Calculated properties

Task: estimate the transition-state theory with Eckart tunneling on r²SCAN-D4//ωB97X-D3(BJ) result for the gas-phase ligand-exchange reaction ZrF₄ + SiH₂Cl₂ → ZrHF₃ + SiHCl₂F (remark: not checked against measurements).
Answer: log10 of the rate constant in cm³ molecule⁻¹ s⁻¹ (100 °C, high-pressure limit) -24.2, log10 of the rate constant in cm³ molecule⁻¹ s⁻¹ (200 °C, high-pressure limit) -22.2, log10 of the rate constant in cm³ molecule⁻¹ s⁻¹ (300 °C, high-pressure limit) -20.9 and log10 of the rate constant in cm³ molecule⁻¹ s⁻¹ (400 °C, high-pressure limit) -20.0

Q: What does transition-state theory with Eckart tunneling on r²SCAN-D4//ωB97X-D3(BJ) (ωB97X-V for some structures) give for the gas-phase protolysis Ru(CH3)Cp(CO)2 + HCOOH → Ru(HCOO)(CH3)(CO)2 + CpH (remark: the same calculation in ωB97M-V missed its lab check on rates; part of the path wasn't followed, so the barrier may be higher)?
A: The log10 of the rate constant in cm³ molecule⁻¹ s⁻¹ (100 °C, high-pressure limit) is -30.9, the log10 of the rate constant in cm³ molecule⁻¹ s⁻¹ (200 °C, high-pressure limit) is -27.5, the log10 of the rate constant in cm³ molecule⁻¹ s⁻¹ (300 °C, high-pressure limit) is -25.3 and the log10 of the rate constant in cm³ molecule⁻¹ s⁻¹ (400 °C, high-pressure limit) is -23.7.

Q: What does transition-state theory with Eckart tunneling on PW6B95-D3(BJ)//ωB97X-D3(BJ) give for the gas-phase reaction Hf(MeCp)2(CH3)2 + SiF(OH)(OSiH3)2 → Hf(OSiF(OSiH3)2)(MeCp)2(CH3) + CH4 (second reactant: a molecular model of a silanol beside a fluoride; surface modeled: silica) (remark: not checked against measurements; overstated, as the saddle lies below the reactants)?
A: The log10 of the rate constant in cm³ molecule⁻¹ s⁻¹ (100 °C, high-pressure limit) is -17.3, the log10 of the rate constant in cm³ molecule⁻¹ s⁻¹ (200 °C, high-pressure limit) is -17.4, the log10 of the rate constant in cm³ molecule⁻¹ s⁻¹ (300 °C, high-pressure limit) is -17.5 and the log10 of the rate constant in cm³ molecule⁻¹ s⁻¹ (400 °C, high-pressure limit) is -17.6.

Task: estimate the transition-state theory with Eckart tunneling on PW6B95-D3(BJ)//ωB97X-D3(BJ) result for the gas-phase ligand-exchange reaction MoO₂F₂ + SiH₂I₂ → MoO₂FI + SiH₂FI (remark: not checked against measurements).
Answer: log10 of the rate constant in cm³ molecule⁻¹ s⁻¹ (100 °C, high-pressure limit) -19.8, log10 of the rate constant in cm³ molecule⁻¹ s⁻¹ (200 °C, high-pressure limit) -18.8, log10 of the rate constant in cm³ molecule⁻¹ s⁻¹ (300 °C, high-pressure limit) -18.1 and log10 of the rate constant in cm³ molecule⁻¹ s⁻¹ (400 °C, high-pressure limit) -17.7

Task: estimate the transition-state theory with Eckart tunneling on r²SCAN-D4//ωB97X-D3(BJ) result for the gas-phase silylation Co(acac)2 + SiHCl₃ → Co(SiCl₃)(acac) + Hacac, with Hacac as the enol form of acetylacetone (Hacac: acetylacetone (enol), acac: acetylacetonate) (remark: not checked against measurements).
Answer: log10 of the rate constant in cm³ molecule⁻¹ s⁻¹ (100 °C, high-pressure limit) -30.0, log10 of the rate constant in cm³ molecule⁻¹ s⁻¹ (200 °C, high-pressure limit) -26.8, log10 of the rate constant in cm³ molecule⁻¹ s⁻¹ (300 °C, high-pressure limit) -24.7 and log10 of the rate constant in cm³ molecule⁻¹ s⁻¹ (400 °C, high-pressure limit) -23.2

Task: estimate the transition-state theory with Eckart tunneling on r²SCAN-D4//ωB97X-D3(BJ) result for the gas-phase ligand-exchange reaction AlHF₂ + SiH₄ → AlH₂F + SiH₃F (remark: not checked against measurements).
Answer: log10 of the rate constant in cm³ molecule⁻¹ s⁻¹ (100 °C, high-pressure limit) -19.3, log10 of the rate constant in cm³ molecule⁻¹ s⁻¹ (200 °C, high-pressure limit) -18.0, log10 of the rate constant in cm³ molecule⁻¹ s⁻¹ (300 °C, high-pressure limit) -17.1 and log10 of the rate constant in cm³ molecule⁻¹ s⁻¹ (400 °C, high-pressure limit) -16.4

Q: What does transition-state theory with Eckart tunneling on CCSD(T)//ωB97X-D3(BJ) give for the protonolysis reaction BCl₃(g) + PH₃(g) → BCl₂PH₂(g) + HCl(g) (remark: the same calculation in ωB97M-V missed its lab check on rates)?
A: The log10 of the rate constant in cm³ molecule⁻¹ s⁻¹ (100 °C, high-pressure limit) is -32.3, the log10 of the rate constant in cm³ molecule⁻¹ s⁻¹ (200 °C, high-pressure limit) is -28.2, the log10 of the rate constant in cm³ molecule⁻¹ s⁻¹ (300 °C, high-pressure limit) is -25.4 and the log10 of the rate constant in cm³ molecule⁻¹ s⁻¹ (400 °C, high-pressure limit) is -23.4.

Task: estimate the transition-state theory with Eckart tunneling on ωB97M-V//ωB97X-D3(BJ) result for the formation of IrH(CH₂CHCH₂)(CH₃O)(CO)₃ from Ir(CH₂CHCH₂)(CO)₃ and CH₃OH by gas-phase oxidative addition (remark: this method missed its lab check on rates; may be far slower at low pressure).
Answer: log10 of the rate constant in cm³ molecule⁻¹ s⁻¹ (100 °C, high-pressure limit) -40.3, log10 of the rate constant in cm³ molecule⁻¹ s⁻¹ (200 °C, high-pressure limit) -34.9, log10 of the rate constant in cm³ molecule⁻¹ s⁻¹ (300 °C, high-pressure limit) -31.3 and log10 of the rate constant in cm³ molecule⁻¹ s⁻¹ (400 °C, high-pressure limit) -28.7

Task: estimate the transition-state theory with Eckart tunneling on PBE0-D3(BJ)//ωB97X-D3(BJ) result for the gas-phase protolysis Al(CH3CH(CH3)O)(CH3)2 + CH3C(O)OH → Al(CH3CH(CH3)O)(CH3C(O)O)(CH3) + CH4 (remark: the same calculation in ωB97M-V missed its lab check on rates; overstated, as the saddle lies below the reactants).
Answer: log10 of the rate constant in cm³ molecule⁻¹ s⁻¹ (100 °C, high-pressure limit) -9.5, log10 of the rate constant in cm³ molecule⁻¹ s⁻¹ (200 °C, high-pressure limit) -9.4, log10 of the rate constant in cm³ molecule⁻¹ s⁻¹ (300 °C, high-pressure limit) -9.6 and log10 of the rate constant in cm³ molecule⁻¹ s⁻¹ (400 °C, high-pressure limit) -10.3

Q: What does transition-state theory with Eckart tunneling on PW6B95-D3(BJ)//ωB97X-D3(BJ) give for the gas-phase oxidative addition WCp2 + GeH4 → WH(GeH3)Cp2 (remark: the same calculation in ωB97M-V missed its lab check on rates; spin-contaminated; needs a change of spin, so may be far slower; another path, which needs no crossing of spins, may set the rate; may be far slower at low pressure; strong spin-orbit coupling is left out)?
A: The log10 of the rate constant in cm³ molecule⁻¹ s⁻¹ (100 °C, singlet path, high-pressure limit) is -15.4, the log10 of the rate constant in cm³ molecule⁻¹ s⁻¹ (200 °C, singlet path, high-pressure limit) is -14.8, the log10 of the rate constant in cm³ molecule⁻¹ s⁻¹ (300 °C, singlet path, high-pressure limit) is -14.4 and the log10 of the rate constant in cm³ molecule⁻¹ s⁻¹ (400 °C, singlet path, high-pressure limit) is -14.1.

Task: estimate the transition-state theory with Eckart tunneling on ωB97M-V//ωB97X-D3(BJ) result for the protonolysis reaction MoO₂BrI(g) + HI(g) → MoO₂I₂(g) + HBr(g) (remark: this method missed its lab check on rates).
Answer: log10 of the rate constant in cm³ molecule⁻¹ s⁻¹ (100 °C, high-pressure limit) -22.7, log10 of the rate constant in cm³ molecule⁻¹ s⁻¹ (200 °C, high-pressure limit) -20.8, log10 of the rate constant in cm³ molecule⁻¹ s⁻¹ (300 °C, high-pressure limit) -19.5 and log10 of the rate constant in cm³ molecule⁻¹ s⁻¹ (400 °C, high-pressure limit) -18.6

Task: estimate the transition-state theory with Eckart tunneling on PW6B95-D3(BJ)//ωB97X-D3(BJ) result for the gas-phase ligand exchange Rh(EtCp)(chd) + AlH3 → RhH(chd) + AlH2(EtCp) (chd: 1,3-cyclohexadiene) (remark: not checked against measurements; in ωB97M-V at 300 °C it's limited by the products' separation, so only an upper bound).
Answer: log10 of the rate constant in cm³ molecule⁻¹ s⁻¹ (100 °C, high-pressure limit) -26.8, log10 of the rate constant in cm³ molecule⁻¹ s⁻¹ (200 °C, high-pressure limit) -22.4, log10 of the rate constant in cm³ molecule⁻¹ s⁻¹ (300 °C, high-pressure limit) -19.6 and log10 of the rate constant in cm³ molecule⁻¹ s⁻¹ (400 °C, high-pressure limit) -17.5

Task: estimate the transition-state theory with Eckart tunneling on r²SCAN-D4//ωB97X-D3(BJ) (ωB97X-V for some structures) result for the reaction WOF₄(g) + SiH₂Cl₂(g) → WO(SiHCl₂)F₃(g) + HF(g) (remark: not checked against measurements).
Answer: log10 of the rate constant in cm³ molecule⁻¹ s⁻¹ (100 °C, high-pressure limit) -40.4, log10 of the rate constant in cm³ molecule⁻¹ s⁻¹ (200 °C, high-pressure limit) -34.9, log10 of the rate constant in cm³ molecule⁻¹ s⁻¹ (300 °C, high-pressure limit) -31.3 and log10 of the rate constant in cm³ molecule⁻¹ s⁻¹ (400 °C, high-pressure limit) -28.7

Task: estimate the transition-state theory with Eckart tunneling on ωB97M-V//ωB97X-D3(BJ) result for the gas-phase silylation MoO2(acac)2 + SiH2Cl2 → MoO2(SiHCl2)(acac) + Hacac (Hacac: acetylacetone (enol), acac: acetylacetonate) (remark: not checked against measurements).
Answer: log10 of the rate constant in cm³ molecule⁻¹ s⁻¹ (100 °C, high-pressure limit) -42.7, log10 of the rate constant in cm³ molecule⁻¹ s⁻¹ (200 °C, high-pressure limit) -37.0, log10 of the rate constant in cm³ molecule⁻¹ s⁻¹ (300 °C, high-pressure limit) -33.2 and log10 of the rate constant in cm³ molecule⁻¹ s⁻¹ (400 °C, high-pressure limit) -30.5

Task: estimate the transition-state theory with Eckart tunneling on ωB97M-V//ωB97X-D3(BJ) result for the gas-phase insertion MoO2Br2 + SiF2 → MoO2(SiBrF2)Br (remark: this method missed its lab check on rates; a lower saddle may exist; part of the path wasn't followed, so the barrier may be higher; may be far slower at low pressure).
Answer: log10 of the rate constant in cm³ molecule⁻¹ s⁻¹ (400 °C, high-pressure limit) -15.3

Q: What does transition-state theory with Eckart tunneling on ωB97M-V//ωB97X-D3(BJ) give for the gas-phase reaction Hf(N(CH3)2)3Cp + SiH(NH2)3 → HfH(N(CH3)2)3 + Si(NH2)3(cyclo[CHCHCHCHCH]) (second reactant: a molecular model of a hydride on nitride; surface modeled: silicon nitride) (remark: not checked against measurements; another of the model's groups binds in the highest saddle, which may lie too low)?
A: The log10 of the rate constant in cm³ molecule⁻¹ s⁻¹ (100 °C, high-pressure limit) is -35.4, the log10 of the rate constant in cm³ molecule⁻¹ s⁻¹ (200 °C, high-pressure limit) is -31.6, the log10 of the rate constant in cm³ molecule⁻¹ s⁻¹ (300 °C, high-pressure limit) is -29.0 and the log10 of the rate constant in cm³ molecule⁻¹ s⁻¹ (400 °C, high-pressure limit) is -27.2.

Task: estimate the transition-state theory with Eckart tunneling on r²SCAN-D4//ωB97X-D3(BJ) result for the formation of RhHBrCl₃ from RhCl₃ and HBr by gas-phase oxidative addition (remark: the same calculation in ωB97M-V missed its lab check on rates; a ground state's spin is unsure; needs a change of spin, so may be far slower; may be far slower at low pressure; a path in another spin may be far faster).
Answer: log10 of the rate constant in cm³ molecule⁻¹ s⁻¹ (100 °C, triplet path, high-pressure limit) -16.7, log10 of the rate constant in cm³ molecule⁻¹ s⁻¹ (200 °C, triplet path, high-pressure limit) -15.8, log10 of the rate constant in cm³ molecule⁻¹ s⁻¹ (300 °C, triplet path, high-pressure limit) -15.1 and log10 of the rate constant in cm³ molecule⁻¹ s⁻¹ (400 °C, triplet path, high-pressure limit) -14.6

Q: What does transition-state theory with Eckart tunneling on r²SCAN-D4//ωB97X-D3(BJ) give for the formation of IrH(C₂H₅)I(CO)₃ from IrH(CO)₃ and CH₃CH₂I by gas-phase oxidative addition (remark: the same calculation in ωB97M-V missed its lab check on rates; may be far slower at low pressure; backside and radical paths weren't searched)?
A: The log10 of the rate constant in cm³ molecule⁻¹ s⁻¹ (100 °C, high-pressure limit) is -27.7, the log10 of the rate constant in cm³ molecule⁻¹ s⁻¹ (200 °C, high-pressure limit) is -25.1, the log10 of the rate constant in cm³ molecule⁻¹ s⁻¹ (300 °C, high-pressure limit) is -23.4 and the log10 of the rate constant in cm³ molecule⁻¹ s⁻¹ (400 °C, high-pressure limit) is -22.2.

Task: estimate the transition-state theory with Eckart tunneling on PW6B95-D3(BJ)//ωB97X-D3(BJ) result for the gas-phase ligand exchange Sn(C2H5)2(CH3)2 + Zn(C2H5)2 → Sn(C2H5)3(CH3) + Zn(C2H5)(CH3) (remark: not checked against measurements).
Answer: log10 of the rate constant in cm³ molecule⁻¹ s⁻¹ (100 °C, high-pressure limit) -34.7, log10 of the rate constant in cm³ molecule⁻¹ s⁻¹ (200 °C, high-pressure limit) -30.9, log10 of the rate constant in cm³ molecule⁻¹ s⁻¹ (300 °C, high-pressure limit) -28.4 and log10 of the rate constant in cm³ molecule⁻¹ s⁻¹ (400 °C, high-pressure limit) -26.6

Q: What does transition-state theory with Eckart tunneling on PW6B95-D3(BJ)//ωB97X-D3(BJ) give for the gas-phase abstraction reaction of O atoms with Al(CH₃)₂Cl to give Al(CH₂)(CH₃)Cl and OH (remark: in ωB97M-V at 300 °C it's limited by collisions, so only an upper bound; overstated, as the saddle lies below the reactants; the pair may be trapped as a complex)?
A: The log10 of the rate constant in cm³ molecule⁻¹ s⁻¹ (100 °C, high-pressure limit) is -9.2, the log10 of the rate constant in cm³ molecule⁻¹ s⁻¹ (200 °C, high-pressure limit) is -9.2, the log10 of the rate constant in cm³ molecule⁻¹ s⁻¹ (300 °C, high-pressure limit) is -9.1 and the log10 of the rate constant in cm³ molecule⁻¹ s⁻¹ (400 °C, high-pressure limit) is -9.1.

Q: What does transition-state theory with Eckart tunneling on r²SCAN-D4//ωB97X-D3(BJ) (ωB97X-V for some structures) give for the gas-phase reaction MoO2Br2 + Si(NH2)4 → MoO2(NH2)Br + SiBr(NH2)3 (second reactant: a molecular model of an amino group; surface modeled: silicon nitride) (remark: not checked against measurements; the pair has a much lower bound form, so the molecule may stay on the site instead; another of the model's groups binds in the highest saddle, which may lie too low; a lower saddle may exist; overstated, as the saddle lies below the reactants)?
A: The log10 of the rate constant in cm³ molecule⁻¹ s⁻¹ (100 °C, high-pressure limit) is -16.9, the log10 of the rate constant in cm³ molecule⁻¹ s⁻¹ (200 °C, high-pressure limit) is -16.9, the log10 of the rate constant in cm³ molecule⁻¹ s⁻¹ (300 °C, high-pressure limit) is -16.8 and the log10 of the rate constant in cm³ molecule⁻¹ s⁻¹ (400 °C, high-pressure limit) is -16.8.

Q: What does transition-state theory with Eckart tunneling on PW6B95-D3(BJ)//ωB97X-D3(BJ) give for the gas-phase protolysis SiI(CH3)3 + HI → SiI2(CH3)2 + CH4 (remark: the same calculation in ωB97M-V missed its lab check on rates)?
A: The log10 of the rate constant in cm³ molecule⁻¹ s⁻¹ (100 °C, high-pressure limit) is -33.8, the log10 of the rate constant in cm³ molecule⁻¹ s⁻¹ (200 °C, high-pressure limit) is -29.6, the log10 of the rate constant in cm³ molecule⁻¹ s⁻¹ (300 °C, high-pressure limit) is -26.8 and the log10 of the rate constant in cm³ molecule⁻¹ s⁻¹ (400 °C, high-pressure limit) is -24.8.

Q: What does transition-state theory with Eckart tunneling on ωB97M-V//ωB97X-D3(BJ) give for the gas-phase ligand exchange AlH(CH3)2 + Si(CH3)3(N(CH3)2) → Al(N(CH3)2)(CH3)2 + SiH(CH3)3 (remark: not checked against measurements; overstated, as the saddle lies below the reactants)?
A: The log10 of the rate constant in cm³ molecule⁻¹ s⁻¹ (100 °C, high-pressure limit) is -16.0, the log10 of the rate constant in cm³ molecule⁻¹ s⁻¹ (200 °C, high-pressure limit) is -16.2, the log10 of the rate constant in cm³ molecule⁻¹ s⁻¹ (300 °C, high-pressure limit) is -16.2 and the log10 of the rate constant in cm³ molecule⁻¹ s⁻¹ (400 °C, high-pressure limit) is -16.2.

Q: What does transition-state theory with Eckart tunneling on CCSD(T)//ωB97X-D3(BJ) give for the protonolysis reaction W(NH₂)₃F₃(g) + NH₃(g) → W(NH₂)₄F₂(g) + HF(g) (remark: the same calculation in ωB97M-V missed its lab check on rates; its basis overbinds saddles with such heavy atoms, so the barrier is probably too low)?
A: The log10 of the rate constant in cm³ molecule⁻¹ s⁻¹ (100 °C, high-pressure limit) is -26.3, the log10 of the rate constant in cm³ molecule⁻¹ s⁻¹ (200 °C, high-pressure limit) is -23.6, the log10 of the rate constant in cm³ molecule⁻¹ s⁻¹ (300 °C, high-pressure limit) is -21.9 and the log10 of the rate constant in cm³ molecule⁻¹ s⁻¹ (400 °C, high-pressure limit) is -20.6.